First-principles data

Within HSE06, trigonal Ba3OS2 [P-3m1] (+2.4% [1-100] uniaxial strain) (remark: without LO-TO splitting) is found to have a highest Γ-point phonon frequency of 302 cm⁻¹.

orthorhombic Ta7Mo [Cmmm] was studied in HSE06 (remark: without LO-TO splitting), where its highest Γ-point phonon frequency equals 201 cm⁻¹.

Within MACE-MPA-0 (machine-learned potential), orthorhombic TaPd [Pmma] (remark: without LO-TO splitting) is found to have a highest Γ-point phonon frequency of 164 cm⁻¹.

Within HSE06, Sc6GaN7 [Immm] (remark: without LO-TO splitting) is found to have a highest Γ-point phonon frequency of 699 cm⁻¹.

orthorhombic Ag2HgGeSe2Te2 [Fmm2] (+3% [100] uniaxial strain) was studied in PET-MAD-S 1.6 (machine-learned potential) (remark: without LO-TO splitting), where its highest Γ-point phonon frequency equals 234 cm⁻¹.

Within PBEsol, β-Sn [I4_1/amd] ((110) biaxial strain, ε = -2%) (remark: without LO-TO splitting) is found to have a highest Γ-point phonon frequency of 135 cm⁻¹. Experiment gives unstrained Sn (β-Sn, I41/amd) a highest zone-centre phonon of 132.5 cm⁻¹ (Γ5 mode, neutron scattering).

rhombohedral ordered Ta0.75Nb0.25S2 [R-3m] was studied in rVV10 (remark: without LO-TO splitting), where its highest Γ-point phonon frequency equals 360 cm⁻¹.

trigonal TiV3C2P2 [P3m1] was studied in MACE-MPA-0 (machine-learned potential) (remark: without LO-TO splitting), where its highest Γ-point phonon frequency equals 524 cm⁻¹.